Simulation summary

* triclinic C52H46S4 (P-1): r²SCAN+rVV10 formation enthalpy 0.00 eV per atom
* triclinic NiAg2Cu2Ir2 (P1), 46% unlike-species pairs, P1 ordering: DFT-HSE06 (remark: doubtful: it includes the strain energy of another functional's geometry) formation enthalpy 0.28 eV per atom
* tetragonal Ti4Ta4TeSe3 (I4mm): HSE06+D3(BJ) formation enthalpy -0.81 eV per atom
* GaAl6NSb6 (Cm): r²SCAN+D3(BJ) (remark: doubtful: it includes the strain energy of another functional's geometry) formation enthalpy -0.22 eV per atom
* monoclinic ZrTi3SSe7 (Cm): MACE-MPA-0 (machine-learned potential) (remark: doubtful: it includes the strain energy of another functional's geometry) formation enthalpy -1.18 eV per atom
* monoclinic Hg2MgZn3S6 (Pm): PET-OMat-S (machine-learned potential) formation enthalpy -0.66 eV per atom
* ZrNb2WC4 (C2/m): DFT-HSE06 formation enthalpy -0.55 eV per atom
* orthorhombic PbCdSnTe3 (Imm2): DFT-HSE06 (remark: doubtful: it includes the strain energy of another functional's geometry) formation enthalpy -0.36 eV per atom